Calculations on In2ZnPdPt2Hf3(010) (space group #38) (12.9 Å thick) with SevenNet-l3i5 (machine-learned potential) yield an E_surf of 1.05 J/m2. Calculations on Ni2Co3Si5(110) (space group #123) (7.9 Å thick) with r2SCAN yield an E_surf of 0.77 J/m2. With PBEsol, we obtain for Co2TmB2C(100) (space group #139) (6.9 Å thick) an E_surf of 2.51 J/m2. With PBEsol, we obtain for ordered Cd0.4Hg0.6S0.2Te0.8(010) (space group #8) (6.8 Å thick) an E_surf of 0.23 J/m2. Calculations on Zn2PdZr3(110) (space group #123) (9.4 Å thick) with r2SCAN yield an E_surf of 1.74 J/m2. With PBEsol, we obtain for Ni3Si4(001) (space group #12) (4.5 Å thick) an E_surf of 1.80 J/m2. Calculations on Co3Ru2(110) (space group #71) (8.4 Å thick) with PBEsol yield an E_surf of 2.54 J/m2. With r2SCAN, we obtain for MoGaO4F(100) (space group #129) (16.9 Å thick) (remark: doubtful: it includes the strain energy of another functional's geometry) an E_surf of 0.50 J/m2. With PBEsol, we obtain for the (010) surface of Sc4BBrCl4 (space group C2/m) (7.1 Å film) an E_surf of 0.99 J/m2. Calculations on Ga3BNAs3(010) (space group #8) (5.5 Å thick) with PET-OMat-S (machine-learned potential) yield an E_surf of 0.33 J/m2. Calculations on the (010) surface of Sn2Si5C (space group Cm) (9.6 Å film) with PBEsol yield an E_surf of 1.17 J/m2. With BEEF-vdW, we obtain for Sc5SbSe4(100) (space group #71) (11.0 Å thick) (remark: doubtful: it includes the strain energy of another functional's geometry) an E_surf of 0.36 J/m2. Calculations on AgBaSeF(100) (space group #129) (4.3 Å thick) with HSE06 yield an E_surf of 0.50 J/m2. Calculations on the (001) surface of Ni8InSn2 (space group Immm) (10.9 Å film) with LDA (remark: doubtful: it includes the strain energy of another functional's geometry) yield an E_surf of 2.20 J/m2. Calculations on Cu4Si(110) (space group #87) (7.9 Å thick) with PET-OMat-S (machine-learned potential) yield an E_surf of 1.59 J/m2. With r2SCAN, we obtain for the (100) surface of La2Cr2CSi2 (space group I4/mmm) (9.9 Å film) an E_surf of 1.01 J/m2. With PET-OMat-S (machine-learned potential), we obtain for FeMn3Hf2(10-10) (space group #194) (8.3 Å thick) an E_surf of 2.31 J/m2. Calculations on the (11-20) surface of LaZrNi2Ge2 (space group P-3m1) (4.2 Å film) with HSE06 (remark: doubtful: it includes the strain energy of another functional's geometry) yield an E_surf of 1.59 J/m2. Calculations on ordered TiTa0.5Nb0.5O4(001) (space group #71) (10.1 Å thick) with r2SCAN yield an E_surf of 0.68 J/m2. With GAM, we obtain for SnLiAs(10-11) (space group #166) (3.6 Å thick) an E_surf of 0.24 J/m2. Calculations on AuNiPdTi(100) (space group #119) (11.5 Å thick) with MS-B86bl (remark: doubtful: it includes the strain energy of another functional's geometry) yield an E_surf of 2.09 J/m2. With PBEsol, we obtain for the (110) surface of TiIrZnGa (space group F-43m) (6.5 Å film) an E_surf of 1.66 J/m2. With optB88-vdW, we obtain for ZnAgSr2(010) (space group #38) (6.8 Å thick) (remark: doubtful: it includes the strain energy of another functional's geometry) an E_surf of 0.87 J/m2. With MACE-MPA-0 (machine-learned potential), we obtain for CuPd2Mg(110) (space group #225) (10.7 Å thick) an E_surf of 1.19 J/m2. With EAM (force field), we obtain for NiCo2Mo(100) (space group #119) (7.1 Å thick) an E_surf of 1.95 J/m2. With HSE06, we obtain for CuAg(100) (space group #129) (4.3 Å thick) (remark: doubtful: it includes the strain energy of another functional's geometry) an E_surf of 1.10 J/m2. Calculations on TiCsSeS2(110) (space group #2) (13.7 Å thick) with PBEsol yield an E_surf of 0.64 J/m2. Calculations on ordered Ga0.2Al0.8As0.4Sb0.6(100) (space group #119) (8.4 Å thick) with PET-OMat-S+D3(BJ) (machine-learned potential) yield an E_surf of 0.77 J/m2. With HISS+SOC, we obtain for the (11-20) surface of InSbSnS (space group R3m) (4.8 Å film) (remark: doubtful: it includes the strain energy of another functional's geometry) an E_surf of 0.28 J/m2. Calculations on CaCs4F5(001) (space group #87) (4.5 Å thick) with HSEsol (remark: doubtful: it includes the strain energy of another functional's geometry) yield an E_surf of 0.18 J/m2. Calculations on Cu4Pd5W(110) (space group #123) (5.9 Å thick) with optB88-vdW (remark: doubtful: it includes the strain energy of another functional's geometry) yield an E_surf of 1.88 J/m2. Calculations on the (11-20) surface of CoCu (space group R-3m) (3.7 Å film) with PET-OMat-S (machine-learned potential) yield an E_surf of 2.11 J/m2.